Within vdW-DF3-opt2, the Zr4NiBi2(101) surface (space group I4/mcm) (11.5 Å slab) is found to have a work function Φ of 3.8 eV.
Within BEEF-vdW, the Co4PdAl5(101) surface (space group P4/mmm) (5.5 Å slab) is found to have a work function Φ of 4.3 eV.
Within r2SCAN, the (010) surface of BaIn2Ga (space group Amm2) (12.6 Å film) is found to have a work function Φ of 3.4 eV.
the Mn2FeGe(110) surface (space group F-43m) (8.0 Å slab) was studied in PBEsol (remark: doubtful), where its work function Φ equals 4.7 eV.
Within PBEsol, the TaRuRhGe(100) surface (space group I-4m2) (6.0 Å slab) is found to have a work function Φ of 4.6 eV.
The (100) surface of SrScPd2Al (space group I-4m2) (8.5 Å film) was studied in vdW-DF, where its work function Φ equals 2.7 eV.
the Y3CuZn2(101) surface (space group P4/mmm) (13.2 Å slab) was studied in HSE12, where its work function Φ equals 3.5 eV.
the MgPdGa(100) surface (space group I4mm) (4.9 Å slab) was studied in WC, where its work function Φ equals 3.8 eV.